Computed values

Q: What does r2SCAN+rVV10 give for a single Ni atom adsorbed on the Mo(110) surface at a biaxial tensile strain of 1.5%?
A: The nearest-neighbour distance to Mo at the saddle point for the most facile hop is 2.33 Å, the transition-state height above the clean surface's topmost atom, for the lowest-barrier hop is 1.79 Å, the q$_{Bader}$ at the saddle point of the easiest hop is -0.38 e and the absolute Hirshfeld spin moment of the adatom at the saddle point of the easiest hop is 0.00 μB.